Crystal	Space group	Case	experiment	Theory	Remark	Result
As1 B6 P2 Sb3	P3m1, No. 156	-0.8% (10-10) biaxial strain	-	r2SCAN meta-GGA	-	lowest optical phonon at the zone centre (negative if imaginary) 65.79 cm⁻¹
Hf2V3Co	R-3m	+1% uniaxial strain along [11-20]	-	r2SCAN meta-GGA	-	lowest optical phonon at the zone centre (negative if imaginary) 99.04 cm⁻¹
Cd1 Pt1 V6	Pm-3, No. 200	-	-	DFT (PBEsol)	-	lowest optical phonon at the zone centre (negative if imaginary) 107.8 cm⁻¹
magnesium orthosilicate	P-3m1, No. 164	-2.4% [1-100] uniaxial strain	unstrained Mg2SiO4 (forsterite): refractive index 1.67 (at 589 nm, single value for birefringent crystal)	DFT (PBEsol)	-	lowest optical phonon at the zone centre (negative if imaginary) 141.1 cm⁻¹; mean electronic relative permittivity 2.902; long-wavelength refractive index (mean over directions) 1.703
K1 O2 Tl1	P63/mmc, No. 194	-	-	r2SCAN meta-GGA	-	lowest optical phonon at the zone centre (negative if imaginary) 40.16 cm⁻¹; mean electronic relative permittivity 4.527; long-wavelength refractive index (mean over directions) 2.128
Au1 Cl7 Pb1 Sn1	P1, No. 1	-	-	DFT (PBEsol)	-	lowest optical phonon at the zone centre (negative if imaginary) 33.82 cm⁻¹
Al1 As2 Ga2 In1 N2	Pm, No. 6	-	-	DFT (PBEsol)	-	lowest optical phonon at the zone centre (negative if imaginary) 70.57 cm⁻¹
CaAgTeI	R-3m	-	-	rVV10	-	lowest optical phonon at the zone centre (negative if imaginary) 23.29 cm⁻¹
Cd1 O4 Sn3	Amm2, No. 38	-	-	HSE06+D3(BJ)	-	lowest optical phonon at the zone centre (negative if imaginary) 76.91 cm⁻¹
Ir1 La1 Zn1	P-6m2, No. 187	-	-	rev-vdW-DF2	-	lowest optical phonon at the zone centre (negative if imaginary) 58.90 cm⁻¹
CdHgSe2	Cm	+0.75% biaxial strain in the (001) plane	-	r2SCAN meta-GGA	-	lowest optical phonon at the zone centre (negative if imaginary) 19.88 cm⁻¹
Al2 W1 Zn1	I-4m2, No. 119	-	-	r2SCAN meta-GGA	-	lowest optical phonon at the zone centre (negative if imaginary) 137.6 cm⁻¹
pyrochlore indium disilicate	-	-	-	r2SCAN meta-GGA	-	lowest optical phonon at the zone centre (negative if imaginary) 49.76 cm⁻¹
CsCl-type iron monosilicide	-	(111) in-plane biaxial strain of +2%, no out-of-plane cell relaxation	-	DFT (PBEsol)	-	lowest optical phonon at the zone centre (negative if imaginary) 276.9 cm⁻¹
Hf2RhAu3	P4mm	+1% uniaxial strain along [110], other dimensions held	-	SevenNet-0 (machine-learned potential)	-	lowest optical phonon at the zone centre (negative if imaginary) 44.88 cm⁻¹
Cu4 Ni1	I4/m, No. 87	-2.4% (001) biaxial strain	-	HSE06 hybrid DFT	-	lowest optical phonon at the zone centre (negative if imaginary) 162.9 cm⁻¹
Au1 In2 Pd2 Sb1	R-3m, No. 166	-	-	PET-OMAD-S (machine-learned potential)	-	lowest optical phonon at the zone centre (negative if imaginary) 42.59 cm⁻¹
L12 Pt3Sn	Pm-3m, No. 221	-	-	DFT (PBEsol)	-	lowest optical phonon at the zone centre (negative if imaginary) 90.86 cm⁻¹
Mg2Cd4TeSSe4	C2/m	-	-	DFT (PBEsol)	-	lowest optical phonon at the zone centre (negative if imaginary) -29.66 cm⁻¹
Nb1 Pd2	Immm, No. 71	-	-	DFT-LDA	-	lowest optical phonon at the zone centre (negative if imaginary) 140.9 cm⁻¹
Ga3 Pd1	Cmcm, No. 63	-	-	DFT (PBEsol)	doubtful: it relaxed to a cell whose proportions differ from the given one's by over 8%	lowest optical phonon at the zone centre (negative if imaginary) 42.70 cm⁻¹
Au1 Cl2 I1 Na1 Rb3	Pm, No. 6	+2.25% shear, axes [100] and [010]	-	DFT (PBEsol)	-	lowest optical phonon at the zone centre (negative if imaginary) 27.43 cm⁻¹
Sn3Ge2C	I-4m2	-2% uniaxial strain along [001]	-	HSE06 hybrid DFT	-	lowest optical phonon at the zone centre (negative if imaginary) 51.55 cm⁻¹
In2Al2PSb3	R3m	-	-	r2SCAN meta-GGA	-	lowest optical phonon at the zone centre (negative if imaginary) 30.36 cm⁻¹